Simulation summary

Crystal  Space group  System  Method  Remark  Result
h-BN  -  pair made of Si replacing B and a N-site vacancy, at the measured lattice, charge -1, spin 1/2, about C2 symmetry, nucleus: B with 2 N at 1.43 to 1.48 Å and 1 Si at 1.96 Å, 1.96 Å from the atom with the most spin, mean of 2 alike  r2SCAN on HSE06 geometries  -  e²qQ/h for ¹¹B 3.69 MHz; atomic spin population (Voronoi partitioning) 0.158 electrons
pristine Pt(111)  -  surface Pt atom (bonded to 9 Pt, and to C of the adsorbate; 0.1 Å above the adsorbate-free surface's top heavy atom; one of 5 alike) beside the adsorbed product of the step W(CO)6 → W(CO)5* + CO*, coverage 0.94 × 10¹⁴ cm⁻²  PBEsol ΔSCF on r2SCAN+rVV10 geometries  its lab check passed, but had no case like this; the program warned about the relaxation's electronic state; the product may have lower forms  BE(Pt 4f7/2) relative to the Fermi edge with single-line experimental calibration 71.11 eV; platinum 4f7/2 core-electron binding energy shift (ΔCEBE) from the same level in the substrate 0.05 eV
MgO  -  vanadium replacing Mg, charge 0, spin 3/2, about Oh symmetry, nucleus: V with 6 O at 2.14 Å, part of the defect and with the most spin  DD-PBE0 on HSE06 geometries  -  atomic spin population (Voronoi partitioning) 2.688 electrons
amorphous In-Ga-Zn oxide (In:Ga:Zn = 2:1:2)  -  O atom (bonded to 1 In and 3 Zn at 1.91 to 2.36 Å), defect-free, quenched sample 7  r2SCAN with semicore states  such values missed their lab check; a learned potential made the glass  ¹⁷O C_Q -2.63 MHz
monoclinic ZrO2  P21/c  C on O's site next to Hf on Zr's site, charge +1, spin 1/2, on the O site with 3 Zr at a mean 2.09 Å, about C1 symmetry, nucleus: O with 3 Zr at 2.05 to 2.15 Å, 2.75 Å from the atom with the most spin  HSE06  -  ¹⁷O principal hyperfine coupling constant (smallest in magnitude) -2.99 MHz; principal component of A(¹⁷O) with the second-largest magnitude -3.36 MHz; largest-magnitude principal value of the ¹⁷O hyperfine tensor -14.6 MHz; core-polarisation term of the isotropic ¹⁷O HFCC 2.90 MHz
densified amorphous SiO2  -  reaction Si-O + H2 → Si-H + H-O of one molecule with one Si-O bond, at one 1.63 Å bond picked as typical, with the attacked Si bonded to 4 O, and the leaving O to 2 Si at an angle of 131° to the bond, at the transition state  r2SCAN+rVV10  the glass is a bond-switching model; a higher saddle may lie on the way  imaginary frequency (rest of the glass fixed) 1049 cm⁻¹; r(Si_attacked–O_leaving) 1.80 Å; distance from the molecule-derived attacking H to the attacked Si site 1.63 Å; interatomic distance between the reacting molecule's attacking H and the migrating H 1.19 Å; distance d(O–H) between the leaving and transferred atoms 1.10 Å
gaseous PdO(OH)  -  name: hydroxooxopalladium  binary-encounter-Bethe (BEB) theory on G0W0 levels//ωB97X-D3(BJ)  not checked against measurements  k_ion (Maxwellian electrons, kBT = 2 eV) 1.8e-16 m³/s; k_ion (Maxwellian electrons, kBT = 3 eV) 1.6e-15 m³/s; k_ion (Maxwellian electrons, kBT = 5 eV) 1.1e-14 m³/s; k_ion (Maxwellian electrons, kBT = 10 eV) 6e-14 m³/s
protonolysis reaction MoOCl4(g) + CH3SH(g) → MoO(CH3S)Cl3(g) + HCl(g)  -  -  ωB97M-V//ωB97X-D3(BJ)  this method missed its lab check on transition metals' reaction enthalpies  ΔH of reaction at 298 K -6.5 kJ/mol; Gibbs free energy change for the reaction at 100 °C and 1 bar -0.4 kJ/mol; Gibbs free energy change for the reaction at 200 °C and 1 bar 1.5 kJ/mol; Gibbs free energy change for the reaction at 300 °C and 1 bar 3.2 kJ/mol; Gibbs free energy change for the reaction at 400 °C and 1 bar 4.9 kJ/mol